Computed values

Compound, Case, Theory, Remark, Result
amorphous SiO2 with a surface OH concentration of 4.1 per nm², "reaction O-H* + SiH3(NSi2H6) → O-SiH2(NSi2H6)* + H2 (first ligand exchange), 1.45 nm² cell", transition-state theory on RPBE//r2SCAN+rVV10, r2SCAN+rVV10 missed its lab check on barriers; one patch of a glass that a learned potential made, "log10(rate/s⁻¹) per free site from the gas at 1 Torr, 100 °C -21.3; log10(rate/s⁻¹) per free site from the gas at 1 Torr, 200 °C -16.9; log10(rate/s⁻¹) per free site from the gas at 1 Torr, 300 °C -14.1; log10(rate/s⁻¹) per free site from the gas at 1 Torr, 400 °C -12.1"
(111)-oriented silicon in which every top surface atom carries one H atom, "etch step (*Si)SiF3 + HCl(g) → *SiH + SiClF3(g) (HCl breaking the last Si-Si back bond), 1.15 nm² cell", transition-state theory on rev-vdW-DF2//r2SCAN+rVV10, r2SCAN+rVV10 missed its lab check on barriers, "log10(r/s⁻¹) for barrier crossing per vacant site from the gas at 1 Torr and 25 °C -20.7; log10(r/s⁻¹) for barrier crossing per vacant site from the gas at 1 Torr and 250 °C -10.8; log10(r/s⁻¹) for barrier crossing per vacant site from the gas at 1 Torr and 600 °C -5.4; log10 of the forward rate constant (s⁻¹) at 25 °C, starting from the adsorbed reactant -14.3; log10 of the forward rate constant (s⁻¹) at 250 °C, starting from the adsorbed reactant -3.4"